Task: estimate the r²SCAN result for the tantalum cobalt nickel silicide Ta₂Co₂NiSi (C2/m).
Answer: calculated density 12.44 g/cm^3, formation energy ΔEcp relative to the most competing phases 32 meV per atom, cohesion energy 6.21 eV/atom and D(EF) 0.77 per eV per atom

Q: What does r2SCAN+U+rVV10 give for the osmium tungsten molybdenum chloride Os₂WMo₂Cl₁₅ (R32)?
A: The calculated density is 4.45 g/cm^3 and the formation energy ΔEcp relative to the most competing phases is 55 meV per atom.

Task: estimate the r2SCAN+rVV10 result for the strontium gold chloride SrAuCl (P4/nmm).
Answer: calculated density 6.45 g/cm^3 and cohesion energy 3.92 eV/atom

Task: estimate the r2SCAN+rVV10 result for the cesium magnesium iodide CsMgI₃ (P6₃/mmc).
Answer: calculated density 4.46 g/cm^3, formation energy ΔEcp relative to the most competing phases -22 meV per atom and cohesion energy 2.87 eV/atom

As measured, TiOF2 (cubic, Pm-3m) has a density of 3.09 g/cm³ (X-ray diffraction).
Task: estimate the r2SCAN+U result for TiOF2 (P3121).
Answer: calculated density 3.05 g/cm^3 and formation energy ΔEcp relative to the most competing phases -51 meV per atom

Q: What does r2SCAN+rVV10 give for BiCdO₂I (C2/m)?
A: The calculated density is 7.63 g/cm^3 and the cohesion energy is 3.37 eV/atom.

Task: estimate the r2SCAN+U result for the manganese oxide Mn₉O₁₀ (P2).
Answer: calculated density 4.22 g/cm^3 and formation energy ΔEcp relative to the most competing phases 147 meV per atom

Q: What does r²SCAN give for Bi₃O₃(OH)F₂ (P1) (ISPIN = 1)?
A: The calculated density is 7.40 g/cm^3 and the cohesion energy is 3.82 eV/atom.